formula  space group  system  theory  remark  direction-averaged hole mass mh (harmonic mean) [m_e]
Ga3N4Sb  Cm  -  GGA-PBEsol  -  0.746
Mg2O7P2  P21/c  on the lattice of Fe2P2O7  PBEsol+U  -  3.158
AuCl4Rb  P21/c  -  GGA-PBEsol  -  2.619
C2ClNO  P-1  at 1.5 GPa  GLLB-SC  doubtful  5.269